Simulation summary

We ran r2SCAN meta-GGA on ZnCa2As2 (Cmc21) and found that its formation energy is -1.17 eV per atom.
When AuAg2Na3S3 (Cmcm) is calculated with r2SCANh, the formation energy is -0.75 eV per atom.
We ran r2SCAN meta-GGA on ScHf7Os8 (P4/mmm) and found that its formation energy is -0.76 eV per atom.
We ran r2SCAN meta-GGA on Ru7B3 (P63mc) and found that its formation energy is -0.14 eV per atom.
When Te2O5 (Pna21) is calculated with HSE06 hybrid DFT, the formation energy is -0.87 eV per atom.
When RuSr3O5 (P4/mmm) is calculated with r2SCAN meta-GGA, the formation energy is -2.48 eV per atom.
When PtTiSb (F-43m) is calculated with DFT-LDA, the formation energy is -0.63 eV per atom.
We ran r2SCAN meta-GGA on SnAu5 (R32) and found that its formation energy is -0.01 eV per atom. As measured, SnAu5 (R32) has a formation enthalpy of -34.8 kJ/mol, or -0.0601 eV/atom (ζ′, hcp).
When KCo2P2 (I4/mmm) is calculated with r2SCAN meta-GGA, the formation energy is -0.58 eV per atom.
When NiNa2C4 (C2/m) is calculated with HSE06 hybrid DFT, the formation energy is 0.32 eV per atom.
When Ba2GeTe (Cmcm) is calculated with r2SCAN+rVV10, the formation energy is -1.36 eV per atom.
We ran GGA-PBEsol on Ti3Bi3O11 (Pn-3) and found that its formation energy is -2.21 eV per atom.
When Pd9Mn (P4/m) is calculated with r2SCAN meta-GGA, the formation energy is -0.16 eV per atom.
When Ga2Cu (Fm-3m) is calculated with r2SCAN+rVV10, the formation energy is -0.10 eV per atom.
We ran r2SCAN meta-GGA on TiCdDy6O12 (Cm) and found that its formation energy is -3.54 eV per atom.
We ran r2SCAN+U on MnZrB2O6 (R-3) and found that its formation energy is -2.92 eV per atom.